Computed values

## one Zr atom on free-standing monolayer 1T-TiS2 with one S vacancy in the upper face
rev-vdW-DF2 on r²SCAN+rVV10 geometries results
remark: not checked against measurements; the atom pulls one of the sheet's from its place; assumes that the spin changes freely; a lower state that displaces an atom of the sheet isn't counted
penetration barrier through the sheet from the most stable site: 1.07 eV

## one V atom on a free-standing octahedral (1T) SnS2 monolayer missing one S atom from the upper face and a nearest S atom from the lower face
rev-vdW-DF2 on r²SCAN+rVV10 geometries results
remark: not checked against measurements; may not be converged; assumes that the spin changes freely; a lower state that displaces an atom of the sheet isn't counted
penetration barrier through the sheet from the most stable site: 1.40 eV